At the LAK on r2SCAN geometries level, an In atom (bonded to 5 O; 2.94 Å from the defect) at an O vacancy (charge 0; the missing O was bonded to 4 In; nearest metals In at 1.8 Å, In at 1.9 Å, In at 2.2 Å, In at 2.9 Å and In at 3.5 Å) in amorphous In2O3 (remark: such values missed their lab check, which had only other elements; a learned potential made the glass; it may ionize in a larger cell) shows a ¹¹⁵In quadrupolar coupling constant C_Q of -389 MHz.

At the HSE06 on r2SCAN geometries level, an In atom (bonded to 5 O at 2.08 to 2.27 Å) in amorphous In-Zn oxide (In:Zn = 1:1) (defect-free, quenched sample 6) (remark: such values missed their lab check, which had only other elements; a learned potential made the glass) shows a ¹¹⁵In quadrupolar coupling constant C_Q of -169 MHz.

According to HSE06 on r2SCAN geometries, an In atom (bonded to 5 O at 2.07 to 2.33 Å) in amorphous In-Ga-Zn oxide (In:Ga:Zn = 1:1:2) (defect-free, quenched sample 7) (remark: such values missed their lab check, which had only other elements; a learned potential made the glass) has a ¹¹⁵In quadrupolar coupling constant C_Q of 156 MHz.

According to HSE06 on r2SCAN geometries, an In atom (bonded to 6 O; 3.92 Å from the defect) at an O vacancy (charge 0; the missing O was bonded to 2 In and 1 Ga; nearest metals Ga at 1.6 Å, In at 1.9 Å, In at 2.6 Å, Ga at 3.1 Å and In at 3.6 Å) in amorphous In-Ga oxide (In:Ga = 2:1) (remark: such values missed their lab check, which had only other elements; a learned potential made the glass) has a ¹¹⁵In quadrupolar coupling constant C_Q of -214 MHz.

According to HSE06 on r2SCAN geometries, an In atom (bonded to 6 O; 2.77 Å from the defect) at interstitial H (charge +1; as a hydroxyl; nearest metals Ga at 2.4 Å, Ga at 2.7 Å, In at 2.8 Å, In at 2.8 Å and In at 2.8 Å) in amorphous In-Ga-O with In:Ga = 1:1 (remark: such values missed their lab check, which had only other elements; a learned potential made the glass) has a ¹¹⁵In quadrupolar coupling constant C_Q of 189 MHz.

According to HSE06 on r2SCAN geometries, an In atom (bonded to 5 O; 2.57 Å from the defect) at an O vacancy (charge +2; the missing O was bonded to 2 In and 1 Zn; nearest metals Zn at 1.7 Å, In at 2.5 Å, In at 2.6 Å, In at 3.4 Å and In at 3.5 Å) in amorphous mixed oxide of indium, gallium and zinc in the atomic proportions 10:1:1 (remark: such values missed their lab check, which had only other elements; a learned potential made the glass) has a ¹¹⁵In quadrupolar coupling constant C_Q of 222 MHz.

At the HSE06 on r2SCAN geometries level, an In atom (bonded to 6 O at 2.11 to 2.28 Å) in amorphous In-Zn-O with In:Zn = 5:1 (quenched structure 6, no defects) (remark: such values missed their lab check, which had only other elements; a learned potential made the glass) shows a ¹¹⁵In quadrupolar coupling constant C_Q of 186 MHz.

According to LAK on r2SCAN geometries, an In atom (neighbours O at 2.09, 2.17, 2.17, 2.17 and 2.39 Å; H at 1.92 Å; nearest metal Zn at 2.86 Å; 1.92 Å from the defect) at interstitial H (charge -1; as H on metal; nearest metals In at 1.9 Å, In at 2.0 Å, Zn at 2.8 Å, In at 2.9 Å and Zn at 3.1 Å) in amorphous In-Zn oxide (In:Zn = 1:2) (remark: such values missed their lab check, which had only other elements; a learned potential made the glass; usually not the lowest form at this charge; the sign means little, as η is near 1) has a ¹¹⁵In quadrupolar coupling constant C_Q of -181 MHz and a quadrupolar asymmetry parameter ηQ of 0.90.